First-principles data

According to PET-OMAD-S (machine-learned potential), Mg6S3Te2Se (P31m) (-0.5% biaxial strain in the (0001) plane) has an E_strained − E_unstrained of 0.276 meV per atom and a half-trace of the in-plane stress tensor (compression negative) of -0.340 GPa.

At the CHGNet 0.3.0+D3(BJ) (machine-learned potential) level, orthorhombic barium hydride (+2.4% uniaxial strain along [100]) shows an E_strained − E_unstrained of 0.963 meV per atom and a uniaxial tensile stress (negative in compression) of 0.489 GPa.

At the SevenNet-0 (machine-learned potential) level, Hf8C5 (hafnium carbide) (R-3m) (+2% biaxial strain in the (0001) plane) shows an E_strained − E_unstrained of 11.22 meV per atom and a half-trace of the in-plane stress tensor (compression negative) of 5.743 GPa.

At the DFT-PBEsol level, wolframite-type scandium tantalate (-3% biaxial strain in the (001) plane) shows an E_strained − E_unstrained of 21.44 meV per atom and a half-trace of the in-plane stress tensor (compression negative) of -10.28 GPa.

According to DFT (LDA), CdZnSe2 (cadmium zinc selenide) (R3m) (-1% biaxial strain in the (0001) plane) has an E_strained − E_unstrained of 1.791 meV per atom and a half-trace of the in-plane stress tensor (compression negative) of -1.075 GPa.

According to DFT-PBE, LaLuTa2O8 (lanthanum lutetium tantalum oxide) (C2) (-1% biaxial strain in the (001) plane) has an E_strained − E_unstrained of 1.827 meV per atom and a half-trace of the in-plane stress tensor (compression negative) of -2.068 GPa.

According to PET-OMat-S (machine-learned potential), KYS2 (R-3m) (+1.5% uniaxial strain along [11-20], other dimensions held) has an E_strained − E_unstrained of 1.633 meV per atom and a uniaxial tensile stress (negative in compression) of 1.309 GPa.

According to GFN1-xTB (tight binding), InGa4AlAs6 (indium gallium aluminum arsenide) (P3m1) (-1.5% uniaxial strain along [0001]) has an E_strained − E_unstrained of 1.770 meV per atom and a uniaxial tensile stress (negative in compression) of -1.541 GPa.

According to Stillinger-Weber (force field), Cd5SSe2Te2 (R3m) (-4.5% biaxial strain in the (0001) plane) has an E_strained − E_unstrained of 37.47 meV per atom and a half-trace of the in-plane stress tensor (compression negative) of -4.933 GPa.

At the PBE+D3(BJ) level, YBiTe2 (yttrium bismuth telluride) (P3m1) (+5.4% shear strain between [1-100] and [0001]) shows an E_strained − E_unstrained of 6.671 meV per atom and a σ_shear of 1.154 GPa.

At the PBE+D3(BJ) level, W2Mo2S5Se3 (P3m1) (-3% biaxial strain in the (0001) plane) shows an E_strained − E_unstrained of 29.77 meV per atom and a half-trace of the in-plane stress tensor (compression negative) of -9.032 GPa.

At the DFT-PBEsol level, K2BaSnO4 (C2/m) (+2.4% biaxial strain in the (100) plane) shows an E_strained − E_unstrained of 8.604 meV per atom and a half-trace of the in-plane stress tensor (compression negative) of 3.377 GPa.

According to PET-OMat-S (machine-learned potential), Co2AgCu2 intermetallic (R-3m) (+1.2% biaxial strain in the (0001) plane) has an E_strained − E_unstrained of 3.216 meV per atom and a half-trace of the in-plane stress tensor (compression negative) of 3.269 GPa.

According to MACE-MPA-0 (machine-learned potential), Pd2HgAg (C2/m) (-2% biaxial strain in the (010) plane) has an E_strained − E_unstrained of 6.526 meV per atom and a half-trace of the in-plane stress tensor (compression negative) of -2.941 GPa.

At the DFT-PBEsol level, Ge9Si (I-4m2) (+0.75% shear strain between [100] and [001]) shows an E_strained − E_unstrained of 0.244 meV per atom and a σ_shear of 0.465 GPa.

According to EAM (force field), CoPt3Ni2Cu6 intermetallic (Pmm2) (+1.2% biaxial strain in the (100) plane) has an E_strained − E_unstrained of 2.513 meV per atom and a half-trace of the in-plane stress tensor (compression negative) of 2.825 GPa.

At the GFN1-xTB (tight binding) level, Pb4SSe3 (I4/mmm) (+1.5% uniaxial strain along [001]) shows an E_strained − E_unstrained of 4.969 meV per atom and a uniaxial tensile stress (negative in compression) of 4.071 GPa.

At the DFT-r2SCAN level, Ba3BPO3 (P63/mmc) (+2% biaxial strain in the (0001) plane) shows an E_strained − E_unstrained of 6.999 meV per atom and a half-trace of the in-plane stress tensor (compression negative) of 2.437 GPa.

According to PET-OMat-S (machine-learned potential), orthorhombic perovskite barium zirconium sulfide (-4.5% biaxial strain in the (010) plane, other dimensions held) has an E_strained − E_unstrained of 54.52 meV per atom and a half-trace of the in-plane stress tensor (compression negative) of -8.297 GPa.

According to MS2, SnGeTi2O8 (Pmmm) (+1.6% uniaxial strain along [001]) (remark: doubtful: it includes the strain energy of another functional's geometry) has an E_strained − E_unstrained of 2.636 meV per atom.

At the MACE-MPA-0 (machine-learned potential) level, Hf5SnN6 (C2/m) (+2.4% biaxial strain in the (010) plane, other dimensions held) shows an E_strained − E_unstrained of 15.03 meV per atom and a half-trace of the in-plane stress tensor (compression negative) of 8.041 GPa.

According to DFT-PBEsol, BaSrTi2O6 (BST50) (Pmm2) (+1% biaxial strain in the (100) plane) has an E_strained − E_unstrained of 1.768 meV per atom and a half-trace of the in-plane stress tensor (compression negative) of 2.489 GPa.

According to GFN1-xTB (tight binding), a 2D form of Mo2SeS3 (+0.8% biaxial strain in its plane) has an E_strained − E_unstrained of 1.297 meV per atom and an average in-plane stress (tensile positive) of 0.814 N/m.

At the TPSS level, cubic boron arsenide (F-43m) (+1.12% shear strain between [001] and [110]) shows an E_strained − E_unstrained of 0.789 meV per atom and a σ_shear of 1.623 GPa.

At the rev-vdW-DF2 level, HfPtS2Te2 (Pm) (+2% biaxial strain in the (001) plane) shows an E_strained − E_unstrained of 3.792 meV per atom and a half-trace of the in-plane stress tensor (compression negative) of 1.373 GPa.

According to MACE-MPA-0 (machine-learned potential), Ga2AlInAs3Sb (Pmm2) (-1.5% biaxial strain in the (010) plane) has an E_strained − E_unstrained of 3.858 meV per atom and a half-trace of the in-plane stress tensor (compression negative) of -1.568 GPa.

According to PET-OMat-S (machine-learned potential), InGaAl2O6 (Cm) (+1.5% uniaxial strain along [001]) (remark: doubtful: it relaxed to a cell whose proportions differ from the given one's by over 8%) has an E_strained − E_unstrained of 1.028 meV per atom and a uniaxial tensile stress (negative in compression) of 1.604 GPa.

According to PET-OMAD-S (machine-learned potential), CdZnGa4O8 (cadmium zinc gallium oxide) (F-43m) (+3% uniaxial strain along [001], other dimensions held) has an E_strained − E_unstrained of 6.591 meV per atom and a uniaxial tensile stress (negative in compression) of 6.184 GPa.

At the DFT-PBEsol level, CdHgS2 (cadmium mercury sulfide) (P-4m2) (-2.25% biaxial strain in the (001) plane, other dimensions held) shows an E_strained − E_unstrained of 11.35 meV per atom and a half-trace of the in-plane stress tensor (compression negative) of -3.196 GPa.

According to MACE-MPA-0 (machine-learned potential), SiSn (P3m1) (+1.5% biaxial strain in the (0001) plane) has an E_strained − E_unstrained of 3.398 meV per atom and a half-trace of the in-plane stress tensor (compression negative) of 1.307 GPa.

At the PET-OMat-S (machine-learned potential) level, NbWV2O8 (P2/m) (+2% uniaxial strain along [100], other dimensions held) (remark: doubtful: it relaxed to a cell whose proportions differ from the given one's by over 8%) shows an E_strained − E_unstrained of 3.530 meV per atom and a uniaxial tensile stress (negative in compression) of 4.814 GPa.

At the PET-MAD-S 1.6 (machine-learned potential) level, Cu6InBi intermetallic (Pmm2) (-1.5% biaxial strain in the (001) plane) shows an E_strained − E_unstrained of 2.244 meV per atom and a half-trace of the in-plane stress tensor (compression negative) of -1.594 GPa.